Formula; Symmetry; System; Functional; Remark; Result
Mo(110) with no preadsorbed species; -; gain peak (mostly the umbrella of CH3 bonded to N) in the infrared difference spectrum (after less before, reacting groups only, field normal to the surface, 20 cm-1 line width) of the step NMe2* → NMe* + CH3* (earlier: NMe2 is adsorbed alone), 1.1 nm² surface cell; r2SCAN+rVV10; "not checked against measurements; the product may have lower forms"; height-matched single-line IR intensity gained per simulation cell 2.7 km/mol
alpha-quartz SiO2; P3221; zirconium dopant on a silicon site complexed with a phosphorus dopant on a silicon site, charge 0, spin 1/2, about C1 symmetry, nucleus: O with 1 Si at 1.63 Å and 1 P at 1.64 Å, 1.64 Å from the atom with the most spin; HSE06; this charge is never the stable one; "¹⁷O Fermi contact term -163 MHz; anisotropic part b of the ¹⁷O hyperfine interaction (A∥ = a_iso + 2b) -22.1 MHz; oxygen-17 quadrupole coupling constant (QCC) -6.39 MHz; quadrupolar asymmetry parameter η_Q 0.32; net unpaired spin inside the atomic Voronoi polyhedron 0.142 electrons; l = 0 projected spin population in the atom's PAW sphere 0.018 electrons"
bare (111)-oriented platinum surface; -; "Mo atom (in Cl3MoO; bonded to O and 3 Cl, and to Pt of the surface) of the adsorbed product of the step MoOCl4 → MoOCl3* + Cl*, adsorbed at a surface density of 0.94 × 10¹⁴ per cm²"; r2SCAN ΔSCF on r2SCAN+rVV10 geometries; "not checked against measurements; the program warned about the relaxation's electronic state; the product may have lower forms; about the mean of a spin-split line; less sure for a transition metal in a compound"; "work-function-corrected Mo 3d5/2 binding-energy shift (φ of the adsorbate-free surface added) relative to Mo coordinated by O and 4 Cl in the free MoOCl4 molecule -4.92 eV; initial-state part of the Mo 3d5/2 shift (relative to Mo bonded to O and 4 Cl in gaseous MoOCl4, after adding the adsorbate-free surface's work function) -1.88 eV; final-state (screening) part of the Mo 3d5/2 shift (relative to Mo bonded to O and 4 Cl in gaseous MoOCl4, after adding the adsorbate-free surface's work function) -3.04 eV"
amorphous gallium zinc oxide with an atomic Ga:Zn ratio of 2:1; -; "O atom (bonded to 2 Ga and 1 Zn; 3.14 Å from the defect) at interstitial H (charge -1; as a hydroxyl; nearest metals Ga at 2.4 Å, Ga at 2.6 Å, Ga at 2.9 Å, Zn at 3.0 Å and Ga at 3.1 Å)"; r²SCAN; "not checked against measurements; a learned potential made the glass; metals trap two of the electrons; without the cell's charged background, about 0.2 eV higher per unit of positive charge; with the core hole its sign may differ"; "initial-state contribution to the O 1s binding energy shift from the average over O atoms in the defect-free film -0.27 eV; initial-state ΔBE(O 1s) vs. the same atom without the defect 0.07 eV"
aqueous cleavage of the Si-H bond of Si-H at a corner of a ten-atom cage cut from silicon and capped with H, as on a (111) face (a cluster model of silicon) by acid hydrolysis with H3O⁺; -; microsolvated by 3 additional H2O, c(etchant) = 1 mol/L, direct path without an adduct; r2SCAN-D4/SMD//B3LYP-D4; "this method missed its lab check; probably too high, as the hydronium must stay beside the bond"; "G_rel of the reactant complex (RC) at 25 °C, with the infinitely separated reactants set to zero 33.4 kJ/mol; free energy barrier measured from the isolated reactants at 25 °C for forming Si–O and breaking Si–H with 2 H transfers 165.0 kJ/mol; relative Gibbs energy of the post-reaction complex (25 °C, separated reactants as zero) -1.5 kJ/mol"
bare Ta(110) facet; -; "reaction WCl4* → WCl3* + Cl* (further dissociation; following WCl5 → WCl4* + Cl*; the grafted W is bonded to four Ta of the surface), 1.23 nm² supercell"; rev-vdW-DF2//r2SCAN+rVV10; "not checked against measurements; other bonds change too; the starting surface has a lower form"; reaction energy ΔE -1.67 eV
[Sc(SO4)(H2O)5]⁺ + SO4²⁻ ⇌ [Sc(SO4)2(H2O)4]⁻ + H2O (aq); -; ligand, in any protonation state: sulfate; ωB97M-V/C-PCM//B3LYP-D4 with no outer waters; the same calculation in ωB97M-V/SMD missed its lab check; log K for binding at 25 °C 19.1
theta-Al2O3; -; nitrogen dopant on an oxygen site complexed with a gallium dopant on an aluminum site, charge 0, spin 1/2, on the Al site with 4 O at a mean 1.77 Å and the O site with 3 Al at a mean 1.79 Å, about C1 symmetry, nucleus: O with 3 Al at 1.76 to 1.89 Å, 2.6 Å from the atom with the most spin; r2SCAN on HSE06 geometries; in a test radical the isotropic part was over 25% off the all-electron value; "¹⁷O Fermi contact term -25.2 MHz; anisotropic part b of the ¹⁷O hyperfine interaction (A∥ = a_iso + 2b) -11.0 MHz"
MoSi2; I4/mmm; interstitial phosphorus atom, most stable configuration, P chemical potential from PH3 (reactant) and H2 (product); RPBE on rescaled r2SCAN geometries; not checked against measurements; "solution energy without ZPE correction 5.50 eV; solution energy including r2SCAN zero-point energy 5.35 eV"
clean (-111) surface of monoclinic ZrO2; -; ordered monolayer of the alcohol C8H18O (R-OH → RO* + H*, R = octyl, H* on a surface anion), coverage 2.25 molecules nm⁻², 1 per surface cell; rev-vdW-DF2; "this kind of calculation missed its lab check; such changes were mostly too negative"; work function change upon coating (vacuum level shift, no band bending) -1.05 eV
hexagonal GaN; -; phosphorus dopant on a nitrogen site complexed with a magnesium dopant on a gallium site, charge 0, spin 1/2, about C3v symmetry, nucleus: Mg with 3 N at 1.99 Å and 1 P at 2.49 Å, part of the defect, 2.49 Å from the atom with the most spin; r2SCAN on HSE06 geometries; -; "²⁵Mg NQCC 22.3 MHz; net unpaired spin inside the atomic Voronoi polyhedron 0.048 electrons"
the reaction Ir(hfac)(CO)2* → Ir(CO)2* + hfac* on Ir(100); -; hfac: hexafluoroacetylacetonate; rev-vdW-DF2; "this method missed its lab check; the barrier may be too low, as DFT didn't follow the whole path; it probably has a faster way to split"; "E_a from the adsorbed reactant 1.00 eV; transition-state energy referenced to the vapor-phase reactant -2.51 eV"
diamond (C); -; substitutional platinum, total spin moment of 3 μB in the -1 charge state and 2 μB in the -2 charge state; HSE06; -; "(-/2-) thermodynamic transition level above the valence band edge 5.24 eV; (-/2-) thermodynamic transition level below the conduction band edge 0.05 eV"
cubic Sc2O3; Ia-3; missing oxygen atom complexed with an aluminum dopant on a scandium site, charge +2, on the Sc site with 6 O at 2.08 to 2.16 Å, atom: O with 1 Al at 1.92 Å and 3 Sc at 2.07 to 2.27 Å, 1.9 Å from the defect; r2SCAN ΔSCF; such values missed their lab check; "O 1s core-level binding energy shift from the defect-free crystal 0.73 eV; initial-state contribution to the O 1s core-level shift relative to the perfect crystal 0.63 eV; final-state contribution to the O 1s core-level shift relative to the perfect crystal 0.10 eV"
bare tetragonal SrTiO3(001), SrO-ended; -; ordered monolayer of the phosphonic acid C6H7O3P (R-PO(OH)2 → RPO3H* + H*, R = phenyl, H* on a surface anion), coverage 4.95 molecules nm⁻², 3 per surface cell; BEEF-vdW on rev-vdW-DF2 geometries; "this kind of calculation missed its lab check; such changes were mostly too negative"; work function change upon coating (vacuum level shift, no band bending) 1.68 eV
Cu diffusion along the Σ5 (001) twist GB in fcc Rh; -; -; PBEsol; "the same calculation in r2SCAN missed its lab check; may depend on the cell's width"; "change in diffusion activation energy from bulk to boundary (direction of lowest activation energy) -1.87 eV; lowest grain-boundary diffusion activation energy relative to bulk, including the segregation energy -2.11 eV"
amorphous HfO2 surface with F at an areal density of 6.7 atoms/nm²; -; "Cl atom (bonded to Hf; one of 3 alike) of intact adsorbed HfCl4, adsorbed at a surface density of 0.84 × 10¹⁴ per cm²"; HSE06 ΔSCF on r2SCAN+rVV10 geometries; "its lab check passed, but had no case like this; one small patch, and a learned potential made the glass; the surface is metastable, as it has a lower form; a bond of the surface opens"; Cl 2p3/2 BE (vs. E_vac of the adsorbate-free surface, one-point calibration to experiment) 204.11 eV
a-InGaZnO4 (cooling rate 270 K/ps); -; "Zn atom (bonded to 4 O; 3.80 Å from the defect) at an O vacancy with one H 4.0 Å away (charge -1; as H on metal; the missing O was bonded to 2 In and 1 Ga; the metals nearest to the vacant site are Zn at 1.7 Å, In at 2.0 Å, In at 2.5 Å, Zn at 3.0 Å and Ga at 3.5 Å)"; r²SCAN; "not checked against measurements; a learned potential made the glass; it may ionize in a larger cell; metals trap two of the electrons, and in HSE06 such forms are almost never as stable as charge +1; without the cell's charged background, about 0.2 eV higher per unit of positive charge; with the core hole its sign may differ"; "initial-state contribution to the Zn 1s binding energy shift from the average over Zn atoms in the defect-free film 0.06 eV; initial-state ΔBE(Zn 1s) vs. the same atom without the defect 0.05 eV"
sinoite (Si2N2O); -; nickel dopant on a silicon site, charge +1, spin 5/2, about C1 symmetry, nucleus: Ni with 1 O at 1.75 Å and 3 N at 1.85 to 1.89 Å, part of the defect and with the most spin; HSE06; -; "net unpaired spin inside the atomic Voronoi polyhedron 1.981 electrons; l = 0 projected spin population in the atom's PAW sphere -0.006 electrons; p-orbital spin population in the atom's PAW sphere 0.028 electrons; atomic d spin population ρ_d (PAW sphere) 1.905 electrons"
otherwise adsorbate-free Ge(001)-(2×1); -; "reaction C3H7* → H* + C3H6(g) (β-hydride elimination; the group's β H atom goes to a surface Ge atom that is two bonds from its site) at the two atoms of one dimer (Ge-C3H7 and Ge-H), 2.56 nm² supercell"; transition-state theory on rev-vdW-DF2//r2SCAN+rVV10; "not checked against measurements; the products lie above the transition state"; "log10 of the rate coefficient for crossing the barrier, in s⁻¹, at 300 °C 0.8; log10 of the rate coefficient for crossing the barrier, in s⁻¹, at 400 °C 2.6; log10 of the rate coefficient for crossing the barrier, in s⁻¹, at 500 °C 3.9"
additional O atom in a-W2C; -; ZPE-uncorrected, 1.91, 1.93 and 1.96 Å from nearby tungsten atoms, at the highest TS of one cell's lowest-barrier percolating path; r²SCAN; "not checked against measurements; a most stable site has a host atom moved to another place, and a lower one may have been missed; for H in metallic glasses such barriers are mostly above the measured ones; a learned potential made the glass"; diffusion activation energy 3.47 eV
hydroxylated (0001) surface of wurtzite ZnO, with bridging OH at 5.6 nm⁻²; -; etch step *Zn + *OH + HF(g) + H2O(g) → *Zn-F + H2O(g) + H2O(g) (HF turning OH into H2O, with H2O as the proton's relay), cell area 1.08 nm²; rev-vdW-DF2//r2SCAN+rVV10; "not checked against measurements; the polar slab has an unscreened field"; energy of reaction for the most favourable site examined, with reactants and products at infinite separation -0.47 eV
the aqueous cleavage of the Si-O bond of Si(OSiH3)(OH)2-OH (a cluster model of SiO2) by acid hydrolysis with H3O⁺; -; 3 further explicit waters, etchant at 1 mol/L, associative path; r2SCAN-D4/SMD//B3LYP-D4; "this method missed its lab check; probably too high, as the hydronium must stay beside the bond"; "G_rel of the reactant complex (RC) at 25 °C, with the infinitely separated reactants set to zero 21.7 kJ/mol; ΔG_TS1 referenced to the separate reactants (Si–O bond making and H transfer, T = 25 °C) 64.5 kJ/mol; Gibbs free energy change for forming the intermediate adduct from the separated reactants at 25 °C 61.3 kJ/mol; ΔG‡ of the second TS (Si–O scission with H transfer, 25 °C) measured from the separated reactants 66.2 kJ/mol; relative Gibbs energy of the post-reaction complex (25 °C, separated reactants as zero) 23.2 kJ/mol"
gas-phase dissociation YCl3(PMe3) → YCl2(PMe3) + Cl; -; -; PBE0-D3(BJ)//ωB97X-D3(BJ); not checked against measurements; bond dissociation energy D_0 5.72 eV